{"compound": "chlorine interstitial in low-density a-InGaZnO₄ with a density of 5.53 g cm⁻³", "method": "HSE06 (relaxed in HSE06)", "remark": "a learned potential made the glass; not checked against measurements; a lower hop is often missed; one hop doesn't show how mobile it is", "std. dev. over sites of the minimum single-hop Cl migration energy, charge state -1 [eV]": 0.38}
{"compound": "H interstitial in 1:1:1 (In:Sn:Zn) amorphous In-Sn-Zn oxide", "method": "DFT-HSE06", "remark": "a learned potential made the glass; not checked against measurements; only 5 of 18 sites gave a value; a larger cell would probably lower r2SCAN's barrier at some sites", "site-to-site standard deviation of the minimum single-hop barrier from metal-bound H to a hydroxyl, q = -1 [eV]": 0.27}